DFT results

Crystal; Functional; Remark; Enthalpy of formation [eV atom⁻¹]; experiment
orthorhombic Cu2GeSe3; DFT (PBEsol); doubtful: it includes the strain energy of another functional's geometry; -0.22; formation enthalpy = -173.9 kJ/mol, or -0.3004 eV/atom (298 K, EMF)